SrLaAsSe (space group C2); SOGGA11 (remark: doubtful: it includes the strain energy of another functional's geometry); energy relative to the R3m order 19.91 meV/atom
AlGa3N3P (space group Ima2); HSE12 (remark: doubtful: it includes the strain energy of another functional's geometry); energy relative to the R3m order 19.35 meV/atom
AgInSe2 (space group P1); OFR2 (remark: doubtful: it includes the strain energy of another functional's geometry); energy relative to the R3m order -26.65 meV/atom
Rb3SeTaTe3 (space group Cmc2_1), Cm order with 40% unlike pairs; r²SCAN (remark: doubtful: the cells may differ in a second way, such as a distortion that only some of them made, so their differences needn't come from the stated change); energy relative to the R3m order -0.002 meV/atom
MgPb3Se5Sn (space group R-3m), R-3m order with 33% unlike pairs; HSE06 (remark: doubtful: it includes the strain energy of another functional's geometry); energy relative to the R3m order 0.018 meV/atom
Ni3PdPtZr (space group Cm), Cm order with 42% unlike pairs; BEEF-vdW (remark: doubtful: it includes the strain energy of another functional's geometry); energy relative to the R3m order -5.782 meV/atom
Ge3PbTe4 (space group Pm); PET-OMat-S (machine-learned potential); energy relative to the R3m order -15.16 meV/atom
Bi3InS6 (space group R-3m), R-3m order with 0% unlike pairs; PBEsol+D3(BJ) (remark: doubtful: it includes the strain energy of another functional's geometry); energy relative to the R3m order 6.337 meV/atom